DFT results

B3LYP-D4/C-PCM run on first transition state in the aqueous oxidation of the Ge-Sn bond of Ge(OH)3-SnH3 (a cluster model of GeSn) by peracetic acid, 3 further explicit waters, etchant at 1 mol/L, multistep oxidation; at this point: Ge-O forms (remark: a structure keeps a stray imaginary mode) finished: distance between the central Ge and the leaving Sn = 2.634 angstrom, magnitude of the imaginary wavenumber = 44 cm⁻¹, length of the partially formed Ge-O bond = 3.035 angstrom, ∠(incoming group···central atom–leaving group) = 89 degrees